Compound & Symmetry & Method & Result \\
\hline
AsSb$_{5}$ & Cm & MS-B86bl & calculated band gap 0.00 eV \\
SrB2PtO6 & R-3 & HSE06 & calculated minimum direct band gap 4.182 eV; 50th-percentile optical transition energy 9.682 eV \\
Fe$_{2}$MnPt & Fm-3m & WC & net magnetic moment μ 2.36 μB/atom \\
MnCoSi & I4mm & PBEsol+DMFT & calculated band gap 0.00 eV \\